orthorhombic VLaO3(010) by r2SCAN -> surface energy per unit area 1.4 J/m2
Sn6TiO8(551) [F-43m] by r2SCAN+rVV10 (remark: may be polar) -> surface energy per unit area 0.5 J/m2